Simulation summary

LDA run on Au1 I7 Pb2 in P-1 (remark: doubtful) finished: directional harmonic mean hole mass ⟨1/mh*⟩⁻¹ = 1.606 m₀
GGA-PBEsol run on K1 Li2 Na1 Se2 in P4mm (remark: doubtful) finished: directional harmonic mean hole mass ⟨1/mh*⟩⁻¹ = 0.676 m₀
GGA-PBEsol run on K3 Rh3 Se5 Te1 in Cm (remark: doubtful) finished: directional harmonic mean hole mass ⟨1/mh*⟩⁻¹ = 1.177 m₀
GGA-PBEsol run on Ge1 K2 Mg1 S2 Se2 in C2 (remark: doubtful) finished: directional harmonic mean hole mass ⟨1/mh*⟩⁻¹ = 1.278 m₀